{"formula": "a free-standing (011) film of 8 cation layers cut from monoclinic (P21/c) HfO2", "case": "with 1 NH3 taken up on each face per 37 Å² cell", "xc": "r2SCAN+rVV10", "remark": "not checked against measurements", "cation interlayer relaxation Δd_1,2 vs. bulk (counted from the surface inward, top and bottom averaged) [%]": -8.3, "cation interlayer relaxation Δd_2,3 vs. bulk (counted from the surface inward, top and bottom averaged) [%]": 2.8, "cation interlayer relaxation Δd_3,4 vs. bulk (counted from the surface inward, top and bottom averaged) [%]": -1.4, "cation interlayer relaxation Δd_4,5 vs. bulk (counted from the surface inward, top and bottom averaged) [%]": 0.9}
{"formula": "m-Hf0.5Zr0.5O2 (010) slab in vacuum (P21/c, 6 cation layers)", "case": "Hf and Zr in alternate planes, with 2 HCl taken up on each face per 27 Å² cell", "xc": "r2SCAN+rVV10", "remark": "not checked against measurements", "cation interlayer relaxation Δd_1,2 vs. bulk (counted from the surface inward, top and bottom averaged) [%]": -0.3, "cation interlayer relaxation Δd_2,3 vs. bulk (counted from the surface inward, top and bottom averaged) [%]": 0.3, "cation interlayer relaxation Δd_3,4 vs. bulk (counted from the surface inward, top and bottom averaged) [%]": 0.0}
{"formula": "T-phase (P42/nmc) ZrO2 (110) film with 6 layers of metal ions and vacuum on both sides", "case": "indexed on a 3.6 × 3.6 × 5.2 Å cell, with 1 × (O added as a peroxide) on each face per 26 Å² cell", "xc": "r2SCAN+rVV10", "remark": "not checked against measurements; it may have no barrier to the lower form; only metastable", "cation interlayer relaxation Δd_1,2 vs. bulk (counted from the surface inward, top and bottom averaged) [%]": 1.0, "cation interlayer relaxation Δd_2,3 vs. bulk (counted from the surface inward, top and bottom averaged) [%]": 0.9, "cation interlayer relaxation Δd_3,4 vs. bulk (counted from the surface inward, top and bottom averaged) [%]": 0.4}
{"formula": "a free-standing (0001) film of 6 cation layers cut from wurtzite (P63mc) GaN", "case": "2×2 cell, with 3 × (Cl⁻ added on the positive face and H⁺ added on the negative face) per 35 Å² cell", "xc": "r2SCAN+rVV10", "remark": "not checked against measurements", "interlayer relaxation between cation layers 1 and 2 relative to the bulk (numbered from the positive polar surface) [%]": 0.7, "interlayer relaxation between cation layers 2 and 3 relative to the bulk (numbered from the positive polar surface) [%]": 0.0, "interlayer relaxation between cation layers 3 and 4 relative to the bulk (numbered from the positive polar surface) [%]": -0.1, "interlayer relaxation between cation layers 4 and 5 relative to the bulk (numbered from the positive polar surface) [%]": -0.1, "interlayer relaxation between cation layers 5 and 6 relative to the bulk (numbered from the positive polar surface) [%]": 0.1}
{"formula": "(001)-cut slab of θ-Al2O3 (C2/m) with 6 cationic layers and vacuum on both sides", "case": "indexed on a 11.8 × 2.9 × 5.6 Å cell, 2×1 cell, with 1 H2O taken up on each face per 34 Å² cell", "xc": "r2SCAN+rVV10", "remark": "not checked against measurements", "cation interlayer relaxation Δd_1,2 vs. bulk (counted from the surface inward, top and bottom averaged) [%]": 0.5, "cation interlayer relaxation Δd_2,3 vs. bulk (counted from the surface inward, top and bottom averaged) [%]": 0.1, "cation interlayer relaxation Δd_3,4 vs. bulk (counted from the surface inward, top and bottom averaged) [%]": 0.0}
{"formula": "unsupported (101) slab of rutile SnO2 (space group P42/mnm) containing 6 cation layers", "case": "at -2% biaxial strain, bare", "xc": "r2SCAN+rVV10", "remark": "this method missed its lab check", "cation interlayer relaxation Δd_1,2 vs. bulk (counted from the surface inward, top and bottom averaged) [%]": -1.7, "cation interlayer relaxation Δd_2,3 vs. bulk (counted from the surface inward, top and bottom averaged) [%]": 0.5, "cation interlayer relaxation Δd_3,4 vs. bulk (counted from the surface inward, top and bottom averaged) [%]": -0.3}
{"formula": "substrate-free film of 3 cation layers cut parallel to (001) from crystalline GeO2 of the α-PbO2 structure type (Pbcn)", "case": "indexed on a 4.3 × 5.3 × 4.8 Å cell, bare", "xc": "r2SCAN+rVV10", "remark": "this method missed its lab check; it may have no barrier to the lower form; only metastable", "cation interlayer relaxation Δd_1,2 vs. bulk (counted from the surface inward, top and bottom averaged) [%]": 2.2}
{"formula": "a free-standing (01-11) film of 6 cation layers cut from hexagonal (P-3m1) La2O3", "case": "indexed on a 3.9 × 3.9 × 6.1 Å cell, 2×1 cell, with 5 H2O taken up on each face per 55 Å² cell", "xc": "r2SCAN+rVV10", "remark": "not checked against measurements", "cation interlayer relaxation Δd_1,2 vs. bulk (counted from the surface inward, top and bottom averaged) [%]": 2.5, "cation interlayer relaxation Δd_2,3 vs. bulk (counted from the surface inward, top and bottom averaged) [%]": 1.6, "cation interlayer relaxation Δd_3,4 vs. bulk (counted from the surface inward, top and bottom averaged) [%]": -0.5}
{"formula": "a free-standing (101) film of 6 cation layers cut from rutile (P42/mnm) TiO2", "case": "bare", "xc": "r2SCAN+rVV10", "remark": "this method missed its lab check", "cation interlayer relaxation Δd_1,2 vs. bulk (counted from the surface inward, top and bottom averaged) [%]": -5.3, "cation interlayer relaxation Δd_2,3 vs. bulk (counted from the surface inward, top and bottom averaged) [%]": 3.3, "cation interlayer relaxation Δd_3,4 vs. bulk (counted from the surface inward, top and bottom averaged) [%]": -2.4}
{"formula": "β-Ga2O3 film (C2/m phase, (100) orientation, free-standing, 6 cation layers)", "case": "indexed on a 12.2 × 3.0 × 5.8 Å cell, 2×1 cell, with 4 H2O taken up on each face per 35 Å² cell", "xc": "r2SCAN+rVV10", "remark": "not checked against measurements", "cation interlayer relaxation Δd_1,2 vs. bulk (counted from the surface inward, top and bottom averaged) [%]": 0.1, "cation interlayer relaxation Δd_2,3 vs. bulk (counted from the surface inward, top and bottom averaged) [%]": 0.1, "cation interlayer relaxation Δd_3,4 vs. bulk (counted from the surface inward, top and bottom averaged) [%]": -0.1}
{"formula": "c-CeO2(110) (fluorite, Fm-3m, free-standing slab, 8 cation layers)", "case": "with 1 × (O replaced by 2 F) on each face per 42 Å² cell", "xc": "r2SCAN+rVV10", "remark": "not checked against measurements", "cation interlayer relaxation Δd_1,2 vs. bulk (counted from the surface inward, top and bottom averaged) [%]": -6.2, "cation interlayer relaxation Δd_2,3 vs. bulk (counted from the surface inward, top and bottom averaged) [%]": 3.0, "cation interlayer relaxation Δd_3,4 vs. bulk (counted from the surface inward, top and bottom averaged) [%]": -1.3, "cation interlayer relaxation Δd_4,5 vs. bulk (counted from the surface inward, top and bottom averaged) [%]": 1.0}
{"formula": "free-standing wurtzite (P6_3mc) AlN(11-20) slab with 10 cation layers", "case": "with 3 HF taken up on each face per 27 Å² cell", "xc": "r2SCAN+rVV10", "remark": "not checked against measurements", "cation interlayer relaxation Δd_1,2 vs. bulk (counted from the surface inward, top and bottom averaged) [%]": 17.9, "cation interlayer relaxation Δd_2,3 vs. bulk (counted from the surface inward, top and bottom averaged) [%]": -6.0, "cation interlayer relaxation Δd_3,4 vs. bulk (counted from the surface inward, top and bottom averaged) [%]": 2.7, "cation interlayer relaxation Δd_4,5 vs. bulk (counted from the surface inward, top and bottom averaged) [%]": -1.4, "cation interlayer relaxation Δd_5,6 vs. bulk (counted from the surface inward, top and bottom averaged) [%]": 1.1}